Computed values

Li3SmSb2 (space group P-3m1), Mg on Li's site, site 2d at 1/3 2/3 0.15, in the growth that favours it most by r2SCAN with HSE06 band edges -> E_form at the VBM (q = +1) 0.15 eV, E_form at the VBM (q = 0) 0.22 eV
YRh3C (space group Pm-3m), (100) surface, ending in YRh over Rh2C by r²SCAN -> E_vac − EF 3.63 eV
CsSO3F (space group P2_1/c, #14), (010) slab, OF termination above Cs by r²SCAN -> occupied surface-state energy referenced to the valence band top 0.26 eV, half the trace of the surface stress tensor (tensile positive) 0.3 N/m
BaS2O7 (space group P-1, #2), H_i by r2SCAN with HSE06 band edges -> charge-state transition level (+/-) referenced to the VBM 2.90 eV, charge-state transition level (+/-) under the CBM 4.12 eV
ZrTe2.25S0.75 (space group P21/m), random alloy by r2SCAN+rVV10 -> volume per atom 28.2 Å³/atom
Bi2O2(SeO4) (space group Ccce, #68), Sn_Bi by HSE (remark: further charges may be stable) -> charge-state transition level (+/-) referenced to the VBM 2.14 eV, charge-state transition level (+/-) under the CBM 1.39 eV
Ca3Au (space group Pnma), (001) surface, ending in 2 Ca over Ca by r²SCAN -> half the trace of the surface stress tensor (tensile positive) 0.5 N/m
V1.5Ti1.5O5 (space group C2/c), random alloy by r2SCAN+U -> average first-neighbour V–O interatomic distance 2.04 Å, average first-neighbour Ti–O interatomic distance 2.00 Å
Mg(NH3)2Cl2 (space group C2/m, #12), V_H, site 8j at 0.19 0.4 0.86 by HSE (remark: The perfect crystal gains by a distortion that a defect or a carrier set off in another calculation, so it is probably unstable at 0 K, and these numbers are for the undistorted form) -> charge-state transition level (+/0) referenced to the VBM 1.39 eV, charge-state transition level (+/0) under the CBM 4.99 eV, charge-state transition level (0/-) referenced to the VBM 3.23 eV, charge-state transition level (0/-) under the CBM 3.14 eV
α-V2O5 (space group Pmmn, #59), O_i by DD-RSH-CAM (remark: further charges may be stable) -> charge-state transition level (0/2-) referenced to the VBM 3.56 eV, charge-state transition level (0/2-) under the CBM 0.92 eV
2H-NbSe2 (space group P6_3/mmc, #194), (0001) slab, Se termination above Nb by r2SCAN+rVV10 -> surface energy 0.19 J m-2
ordered Mg0.75Zn0.25O (space group Cmmm, #65), Cl_O, site 4h at 0.25 0 0.5, in the growth that favours it most by r2SCAN with HSE06 band edges -> defect formation enthalpy with the Fermi energy at midgap 2.40 eV
Sc4ZrO (space group C2/c), (100) surface, ending in half a plane of O over Sc by r²SCAN -> E_vac − EF 3.09 eV
beta-Ba2TiO4, Ba_i by r2SCAN with HSE06 band edges (remark: further charges may be stable) -> zero-phonon line energy E_ZPL for capture of a hole by the defect with charge +1 4.20 eV, Franck–Condon shift for hole capture at charge +1 1.03 eV, mean energy of the phonons coupled to hole capture by a centre of charge +1 63 meV, Huang–Rhys factor (lower bound) for hole capture in the +1 charge state 16.4, classical energy barrier for hole capture by multiphonon emission at charge +1 2.45 eV, luminescence peak if a centre of charge +1 captures a hole radiatively 3.17 eV
Ba2LaAg5S6 (space group C2/m) by r²SCAN -> calculated smallest valence-to-conduction band separation at the same k-point 1.91 eV
ordered In0.5Ga0.5As (space group P-4m2, #115), Br_i migration, ordered zinc-blende, +1 charge state by HSE -> migration barrier in the (0 0 1) plane 1.24 eV
monoclinic HfO2 (space group P21/c), Ta on Hf's site next to interstitial N by HSE (remark: Ta_Hf–N_i(-2) can rearrange into a lower defect; Ta_Hf–N_i can rearrange into a lower defect; N_i(-3) can rearrange into a lower defect; the host may rearrange around N_i(-3); N_i can rearrange into a lower defect) -> binding energy of the complex (energy cost of separating the pair) for (Ta_Hf-N_i)^2- formed from Ta_Hf^+ + N_i^3- 1.10 eV
Mg3Te2Se (space group Cc, #9) by r2SCAN+rVV10 -> formation enthalpy -1.16 eV per atom
BiTa7O19 (space group P-6c2, #188) by r²SCAN -> nearest-neighbour bond length d(Ta–O) 1.91 Å, nearest-neighbour bond length d(Bi–O) 2.43 Å
Ba2TiS4 (space group P2_1/m, #11), Cr_Ti by r2SCAN+rVV10 with HSE06 band edges -> zero-phonon line energy E_ZPL for capture of a hole by the defect with charge -1 2.32 eV, Franck–Condon shift for hole capture at charge -1 0.58 eV, mean energy of the phonons coupled to hole capture by a centre of charge -1 34 meV, Huang–Rhys factor (lower bound) for hole capture in the -1 charge state 17.0, classical energy barrier for hole capture by multiphonon emission at charge -1 1.32 eV, luminescence peak if a centre of charge -1 captures a hole radiatively 1.74 eV
Zr2Pt2GaSb (space group I-42d, #122), N_Sb by r2SCAN with HSE06 band edges -> number of unpaired electrons (q = 0) 0.00, number of unpaired electrons (q = -1) 1, number of unpaired electrons (q = -2) 0.00, number of unpaired electrons (q = -3) 1, number of unpaired electrons (q = -4) 0.00
ZrSnS3 (space group Pnma, #62), Zr_i by r2SCAN+rVV10 with HSE06 band edges (remark: further charges may be stable) -> number of unpaired electrons (q = +4) 0.00, number of unpaired electrons (q = +3) 1, number of unpaired electrons (q = +1) 1
Ga7BN8 (space group Cm, #8), Cr_Ga, site 4b at 0.34 0.24 0.17 by r2SCAN with HSE06 band edges -> charge-state transition level (3+/2+) referenced to the VBM 0.37 eV, charge-state transition level (3+/2+) under the CBM 3.02 eV, charge-state transition level (2+/+) referenced to the VBM 0.80 eV, charge-state transition level (2+/+) under the CBM 2.59 eV, charge-state transition level (+/0) referenced to the VBM 1.89 eV, charge-state transition level (+/0) under the CBM 1.51 eV
TaxHo1−xB2 (x = 0.5) (space group P6/mmm, #191), configurationally random alloy by r²SCAN -> average first-neighbour Ta–B interatomic distance 2.52 Å, average first-neighbour Ho–B interatomic distance 2.57 Å
Ca2ZrTiSi2O10 (space group P-1, #2), F_O, site 2i at 0.39 0.24 0.57 by r2SCAN with HSE06 band edges (remark: further charges may be stable) -> charge-state transition level (+/0) referenced to the VBM 3.80 eV, charge-state transition level (+/0) under the CBM 1.22 eV
Bi2P4O13 (space group C2/c, #15), La_Bi, in the growth that favours it most by r2SCAN with HSE06 band edges (remark: further charges may be stable) -> E_form at the VBM (q = +1) -1.04 eV, E_form at the VBM (q = 0) 0.04 eV
Be2Ge2As3P (space group C2, #5), (110) slab, a half-occupied layer of As termination above Be, from the bulk band edges by HSE -> electron affinity (EA) 3.68 eV
alpha-KHF2 (space group I4/mcm, #140), S_F by r2SCAN with HSE06 band edges (remark: further charges may be stable) -> free-to-bound emission linewidth at 300 K (hole capture in charge state -1) 0.90 eV
orthorhombic Sr2Si, Si_i by DD-RSH-CAM -> charge-state transition level (2+/+) referenced to the VBM 0.25 eV, charge-state transition level (2+/+) under the CBM 0.51 eV
Sc2SbTe (space group P63/mmc), (10-11) surface, ending in Sc over Sb by r2SCAN+rVV10 -> E_vac − EF 2.88 eV
Na3OCl (space group Pm-3m, #221), Cl_O, in the growth that favours it most by r2SCAN with HSE06 band edges -> E_form at the VBM (q = +1) -1.26 eV, E_form at the VBM (q = 0) 2.30 eV, E_form at the VBM (q = -1) 6.20 eV
alpha-GaPO4 (space group P3121), O vacancy, site 6c at 0.09 0.68 0.27 by HSE (remark: further charges may be stable) -> charge-state transition level (2+/0) referenced to the VBM 2.59 eV, charge-state transition level (2+/0) under the CBM 4.09 eV